rhombohedral In<sub>2</sub>Al<sub>7</sub>Ni<sub>6</sub> (R3), +2.4% [1-100] uniaxial strain by RPBE -> near-Fermi-level density of states (DOS, window half-width ≈ 0.4 eV) 0.306 states/eV per atom
monoclinic ReMoSe<sub>4</sub> (P2<sub>1</sub>/m) by optB88-vdW -> near-Fermi-level density of states (DOS, window half-width ≈ 0.4 eV) 0.348 states/eV per atom